Simulation summary

## SrPd4Si4 in I4/m
DFT-r2SCAN results
cell volume per atom: 17.8 Å³ per atom

## K2Zn2Se3 in C2/c
r2SCAN+rVV10 results
magnetization M: 0.00 μB per atom

## orthorhombic EuCuGa$_2$ in Cmcm, no. 63, (010) slab
RPBE results
remark: on (010), C next to Eu, H to Eu and Ga
activation barrier E$_a$ for dissociating gaseous CH$_4$ on the surface, calculated with the RPBE functional: 1.10 eV
E$_{TS}$ for CH$_4$ dissociation in RPBE: 1.10 eV
final-state energy E$_{FS}$ for CH$_4$ dissociation (adjacent fragments, RPBE): 0.59 eV

## TaZn3 in Pm-3m
DFT-PBEsol results
magnetization M: 0.00 μB per atom

## cubic monocalcium silicate perovskite in Pm-3m, no. 221
HSE06 (on a learned potential's structures, which DFT didn't relax again where its forces were small, with any size correction from that potential's own relaxations, and in HSE06's lattice) results
HSE06-calculated migration energy E$_m$ of Cu_i along the easiest route: 1.085 eV

## orthorhombic BiInSe in Pnma, no. 62
r2SCAN+rVV10 results
cell volume per atom: 30.6 Å³ per atom

## monoclinic VMoSi$_4$ in P2, no. 3
DFT-r2SCAN results
bulk modulus B$_0$: 205 GPa

## monoclinic SrCd$_3$O$_4$ in C2/m, no. 12
DFT-HSE06 results
theoretical E$_g$: 1.82 eV

## monoclinic TiV$_3$O$_9$ in P2$_1$/c, no. 14
r2SCAN+U results
cell volume per atom: 12.9 Å³ per atom

## Mg2Zn7 in R-3m
DFT-r2SCAN results
magnetization M: 0.00 μB per atom

## orthorhombic Y$_2$Zr$_5$Ir$_3$ in Cmc2$_1$, no. 36
DFT-r2SCAN results
magnetization M: 0.00 μB per atom

## WSi in P213
DFT-r2SCAN results
mean E$_{vac}$ for a set of vacancies: 1.89 eV